| Formula | Symmetry | Case | Method | Remark | Result | measured |
|---|---|---|---|---|---|---|
| FeAl6Si2 | P-62m | - | r²SCAN | - | cell parameter a 6.638 Å; c-axis lattice parameter 3.571 Å; density 3.338 g/cm^3; avg. NN distance r<sub>NN</sub> 2.465 Å; smallest interatomic separation 2.425 Å | - |
| Mg5Bi | R32 | (10-10) surface, 9.6 Å film | r2SCAN+D3(BJ)-ATM | doubtful: it includes the strain energy of another functional's geometry | surface energy 0.72 J/m² | - |
| rhombohedral vanadium carbide V<sub>3</sub>C<sub>2</sub> | #167 | - | PET-OMat-S (machine-learned potential) | - | lowest q = 0 optical phonon frequency ν<sub>opt</sub> (minus sign if imaginary) 179.7 cm⁻¹ | - |
| tetragonal indium(III) arsenate (InAsO<sub>4</sub>) | #141 | - | r²SCAN | - | heat of formation -1.59 eV per atom | InAsO4 (phase not stated): formation enthalpy = -233.8 kcal/mol (298 K) |
| cubic Sc-Cu-Zn-Al compound ScCuZnAl | #216 | Ti on the Sc site, substituted fraction x = 1/8 | r²SCAN | doubtful: it includes the strain energy of another functional's geometry | substitution energy 0.74 eV | - |
| CdGa4P4Se | Cm | - | r²SCAN | - | harmonic average of the effective mass of holes over crystal directions 0.259 m_e | - |
| orthorhombic Fe-Ni-Al compound Fe<sub>5</sub>NiAl<sub>6</sub> (010) surface | #65 | t<sub>film</sub> = 18.1 Å | GGA-PBEsol | - | work function 4.72 eV | - |
| monoclinic Hf<sub>4</sub>NO | #14 | - | GGA-PBEsol | - | heat of formation -1.58 eV per atom | - |
| tetragonal Zr-Pd-Ga compound ZrPd<sub>5</sub>Ga | #123 | neutral Pd on the Ga site, supercell size: 28 atoms, reference: pure elements | GGA-PBEsol | - | formation enthalpy 3.32 eV | - |
| orthorhombic Y-Zn-Al compound Y<sub>6</sub>Zn<sub>5</sub>Al (010) surface | #65 | t<sub>film</sub> = 15.0 Å | r²SCAN | - | surface energy 1.15 J/m² | - |
| cubic Ba-Zn-In compound Ba<sub>2</sub>ZnIn (110) surface | #225 | t<sub>film</sub> = 5.8 Å | r2SCAN+SOC | - | electronic DOS in a window of about ±0.2 eV centered on the Fermi energy 1.075 states/eV per atom | - |
| trigonal barium calcium ruthenium oxide Ba<sub>3</sub>CaRu<sub>2</sub>O<sub>9</sub> | #164 | Hf on the Ba site (site 1 of 2), substituted fraction x = 1/6 | MACE-MPA-0 (machine-learned potential) | - | substitution energy -1.27 eV | - |